Calculated properties

| Formula | Case | Functional | Remark | Calculated change in the band gap (undoped host with as many holes in jellium) [eV] | Optical effective mass (undoped host with as many holes in jellium) [m_e] | Unscreened plasma energy (undoped host with as many holes in jellium) [eV] |
|---|---|---|---|---|---|---|
| Be-doped AlAs (F-43m, 6.25% of Al sites substituted, 1.4×10²¹ cm⁻³) | periodically doped with neutral impurities, r2SCAN cell parameters from before doping, excluding SOC | LAK on r2SCAN geometries | the same calculation in HSE06 missed its lab check | 0.042 | 0.598 | 1.77 |